Computed values

| compound | system | method | remark | result |
|---|---|---|---|---|
| thermally activated (plasma-free) ALD of CoSi2 on CoSi2(110) exposing both Co and Si, half-cycles in the order Co(CH2CHCH2)(CO)3, SiH3CH3 | doses: 10 Pa for 2 s then 100 Pa for 10 s, with 5 s purges | a mean-field microkinetic model on optB88-vdW//rev-vdW-DF2 (worse than guessing on published processes) | this model missed its lab check; the model has no sink for the precursor's carbon, so any that stays limits growth; no growth of CoSi2, with solid C favoured; that may be false, as this functional puts deposition too far uphill; not yet steady | net growth per cycle of cobalt at a deposition temperature of 100 °C 0.00 atoms/nm²; net growth per cycle of silicon at a deposition temperature of 100 °C 0.00 atoms/nm²; net growth per cycle of cobalt at a deposition temperature of 400 °C 0.019 atoms/nm²; net growth per cycle of silicon at a deposition temperature of 400 °C 0.038 atoms/nm² |
| thermal ALD of Co on Co(0001) from Co(Me-amd)2, then H2O | doses: 10 Pa for 2 s then 100 Pa for 10 s, with 5 s purges, Me-amd: N,N'-dimethylacetamidinate | a mean-field microkinetic model on r2SCAN+rVV10//rev-vdW-DF2 (worse than guessing on published processes) | this model missed its lab check; the model has no sink for the precursor's carbon, so any that stays limits growth; the precursor may be bound too weakly, as this method favours another spin; saturation is unsure, as dense layers rebuild the surface; self-limited growth, with solid C favoured | net growth per cycle of cobalt at a deposition temperature of 300 °C 1.0 atoms/nm² |